- VBr3 (space group R-3, No. 148): HSE calculated E_gap 2.48 eV
- orthorhombic perovskite ZrPbO3 (space group Pbam, No. 55): HSE calculated E_gap 3.86 eV
- Cu3Pd2La3 (space group Cmcm, No. 63): r2SCAN+rVV10 calculated E_gap 0.00 eV
- BeTe (space group F-43m, No. 216): G0W0 with spin-orbit coupling calculated E_gap 2.94 eV [experimental value: band gap = 2.8 eV (zinc blende, 300 K, indirect, optical reflection)]
- Ga2Si2O7 (space group P21/c, No. 14): an optimally tuned hybrid with spin-orbit coupling calculated E_gap 7.51 eV
- K3TeF7 (space group P4/mbm, No. 127): G0W0 with spin-orbit coupling calculated E_gap 6.83 eV
- elpasolite SmNaRb2F6: HSE (remark: 4f levels left out) calculated E_gap 8.60 eV
- Al2SrTe4 (space group I422, No. 97): HSE06+D3 calculated E_gap 2.07 eV
- Mg2Si2As3P (space group C2, No. 5): HSE calculated E_gap 1.81 eV
- MgTl2SiSe4 (space group I-42m, No. 121): HSE calculated E_gap 1.11 eV
- Sn2O3 (space group P21/c, No. 14): G0W0 with spin-orbit coupling calculated E_gap 3.23 eV
- Tl24Zn7SnCl40 (space group Cm), no spin: HSEsol calculated E_gap 3.75 eV
- AlAu7Ba4F32 (space group P1, No. 1): HSE calculated E_gap 4.45 eV
- TaBiO4 (space group Pbcn, No. 60): DD-r2SCANH with spin-orbit coupling calculated E_gap 3.90 eV [experimental value: TaBiO4 (phase not stated): band gap = 2.6 eV]
- Zn4Cu7Si (space group P-1, No. 2): r²SCAN calculated E_gap 0.00 eV
- Cd2OS (space group I-42d): HSE calculated E_gap 1.32 eV